- a shorted capacitor of polar (Pca21) Hf0.5Zr0.5O2 (001) between N-ended TiN(111) electrodes, 8 cation planes thick, ordered alloy, rock-salt TiN strained to fit the film, abrupt single-domain model, polarization counted from cubic fluorite: r2SCAN+rVV10 (remark: not checked against measurements; an electrode reconstructed) polarisation along the film normal at mid-thickness as a proportion of its bulk value 126 %